DFT results

According to r2SCAN, In2Ga2As3Sb in Amm2 (on the lattice of In2Ga2P3Sb) has an average distance from each atom to its closest neighbor of 2.483 Å and an As-site bond length averaged over the 4 nearest neighbours of 2.508 Å.

At the r2SCAN+SOC level, Ta3AlC in Cmcm shows a DOS within ~0.2 eV of EF of 0.318 states/eV per atom.

At the PET-OMat-S (machine-learned potential) level, YAlGa in P-6m2 shows a wavenumber of the lowest-lying optical phonon at the Brillouin zone centre (negative if imaginary) of 80.02 1/cm.

At the r2SCAN level, lithium hexahydridoplatinate(IV) in Fm-3m, cubic (+3.6% equibiaxial strain in (001), other strain components zero) (remark: without LO-TO splitting) shows a highest optical phonon frequency at Γ of 2194 1/cm.

At the HLE17 level, Be3Mn3Se4Te2 in P3m1, trigonal (remark: not the ground state) shows a net magnetization of 1.2 μB per atom.

According to PBEsol, BaCoRhGe2 in I-4m2, tetragonal has a formation energy per atom of -0.6 eV per atom.

At the RS-DDH level, CsAuCdSe2 in Cmme, orthorhombic shows a calculated min. direct gap of 3.484 eV.

At the LDA level, CrAu5 in Cmmm (-1.5% biaxial strain in the (001) plane) shows a net magnetization of 0.0 μB per atom.

According to HSE06, SrPd2Ge2 in I4/mmm has a DOS within ~0.2 eV of EF of 0.452 states/eV per atom.

At the PET-OMat-S (machine-learned potential) level, CaPdAuGa2 in I-4m2, tetragonal shows a G_Hill of 9.41 GPa, a polycrystalline Young's modulus (Hill) of 26.93 GPa, a C11 of 92.54 GPa, a C12 of 40.87 GPa, a C13 of 75.92 GPa and a C33 of 92.85 GPa.

According to PET-OMat-S+D3(BJ) (machine-learned potential), Cu2CdTiS2Se2 in Fmm2, orthorhombic has a B0 of 74 GPa.

At the RPA@r2SCAN level, HfZrAu2Al2 in Amm2, orthorhombic (remark: doubtful: the cell and its end members may not have kept one structure) shows a ΔE_mix vs. P-6m2 ZrAuAl and P-6m2 HfAuAl of -9.597 meV/atom.

At the PBEsol level, Hf4CN3 in Cmmm, orthorhombic shows an average volume per atom of 12 Å^3/atom.

According to r2SCAN, LiSnP in P63mc, hexagonal (constrained to the LiZnP lattice) has an average distance from each atom to its closest neighbor of 2.399 Å and a Sn-site bond length averaged over the 10 nearest neighbours of 2.668 Å.

At the AM05 level, TiMo2Mn in F-43m, cubic shows a DOS within ~0.2 eV of EF of 0.709 states/eV per atom and an average Fermi velocity of 4.105 10⁵ m/s.

According to PBEsol, Ti5Pd in Cmmm, orthorhombic has a DOS within ~0.2 eV of EF of 1.354 states/eV per atom, a G_Hill of 34.08 GPa, a polycrystalline Young's modulus (Hill) of 94.21 GPa, a Poisson's ratio νH in the Hill approximation of 0.382, a longitudinal sound speed in the polycrystalline material of 5.455 km s⁻¹ and a polycrystalline transverse sound velocity of 2.384 km s⁻¹.

At the r2SCAN level, SrPbSeO6 in P312, trigonal shows a formation energy per atom of -1.4 eV per atom.

According to PBEsol, BaSnTe2 in R-3m, rhombohedral (remark: doubtful) has a mh* (harmonic average over directions) of 0.310 m0.

At the PBEsol level, Ga3AlP2Sb2 in Cmm2, orthorhombic (remark: without LO-TO splitting) shows a highest optical phonon frequency at Γ of 388 1/cm.

According to N12, Sc3RuGa2Al3 in P-62m, hexagonal has an average volume per atom of 17 Å^3/atom.

At the HSE06 level, CaAuBi in P63mc, hexagonal shows a calculated energy band gap of 0.0 eV.

According to optB86b-vdW, In3GaTe4I4 in P1, triclinic (remark: doubtful: it includes the strain energy of another functional's geometry) has a ΔE_mix vs. C2/m InTeI and C2/m GaTeI of 3.590 meV/atom.

At the PBEsol level, SrTiSi2O7 in Cmcm, orthorhombic (ε_[001] = +0.75%, uniaxial) shows a wavenumber of the lowest-lying optical phonon at the Brillouin zone centre (negative if imaginary) of 64.70 1/cm, a mean clamped-ion dielectric constant of 3.306 and an isotropically averaged refractive index n(λ → ∞) of 1.818.

According to HSE06, Pb2In2O5 in P4/mmm (remark: without LO-TO splitting) has a highest optical phonon frequency at Γ of 712 1/cm.

According to PBEsol, Rb2AuBi in Cmcm, orthorhombic (remark: doubtful) has a mh* (harmonic average over directions) of 1.175 m0.

At the PET-OMAD-S (machine-learned potential) level, SrCaLi2Sn2 in P-3m1, trigonal (remark: without LO-TO splitting) shows a highest optical phonon frequency at Γ of 343 1/cm.

According to r2SCAN, InGaAl2Sb4 in P-4m2, tetragonal has a calculated min. direct gap of 0.839 eV.

At the HSE06 level, Sr2Lu2Cu2Se3S3 in Cm, monoclinic shows a density of 6.020 g/cm3, an average distance from each atom to its closest neighbor of 2.546 Å, a unit-cell edge length a of 13.29 Å, a b-axis lattice constant of 3.978 Å, a c of 10.28 Å and a ∠(a, c) of the conventional cell of 91.17 degrees.

At the vdW-DF2 level, RhScAl2S6 in R-3 shows a mh* (harmonic average over directions) of 1.935 m0, a G_Hill of 40.20 GPa, a polycrystalline Young's modulus (Hill) of 100.9 GPa, a C11 of 133.5 GPa, a C12 of 43.65 GPa and a C13 of 40.62 GPa.

According to r2SCAN, In2NSb in Pmc21, orthorhombic has a density of 6.370 g/cm3, an average distance from each atom to its closest neighbor of 2.356 Å, a unit-cell edge length a of 4.002 Å, a b-axis lattice constant of 7.153 Å, a c of 6.655 Å and a Sb-site bond length averaged over the 4 nearest neighbours of 2.818 Å.

At the HSE06 level, SnSiGe2 in P3m1 shows an average volume per atom of 25 Å^3/atom.

At the PBEsol level, Cs2AuBr in R3m, rhombohedral (remark: doubtful) shows a mh* (harmonic average over directions) of 5.918 m0.